Simulation summary

Formula; Space group; Case; Theory; Remark; Result; measured
Ca3LaFe4C4; I4mm; -1% biaxial strain in the (100) plane; PBEsol; -; "electronic density of states near the Fermi level (within about 0.4 eV) 0.783 states/eV per atom; strain energy 1.805 meV/atom; average in-plane stress (tensile positive) -1.774 GPa"; -
MgZn₂AsClI₂; Pm; -; r²SCAN; -; "mean Zn–neighbor distance (4 nearest neighbors) 2.597 Å; mean Mg–neighbor distance (4 nearest neighbors) 2.573 Å"; -
Zr₄Cd; I4/mmm; -; HSE06; without LO-TO splitting; ω_max(Γ) 200 cm-1; -
RbCsMgCl₄; I4mm; -; optB88-vdW; doubtful; directionally averaged hole effective mass (harmonic mean) 2.760 m_e; -
Ti₃Mg₂; R3̄m; (0001) biaxial strain, ε = -2.4%; r²SCAN; without LO-TO splitting; ω_max(Γ) 320 cm-1; -
ordered CGe₀.₄Si₀.₆; R3m; -; LDA; -; electronic density of states near the Fermi level (within about 0.2 eV) 0.231 states/eV per atom; -
Ta₅NbS₆; P3̄1m; -; LDA; -; cell volume per atom 14.7 Å³/atom; -
CuPt-ordered In₀.₅Ga₀.₅As; R3m; -; r²SCAN; doubtful: the gap is so narrow that the bands may be crossed or inverted; calculated minimum vertical band gap 0.106 eV; In0.5Ga0.5As (alloy, F-43m): band gap = 0.75 eV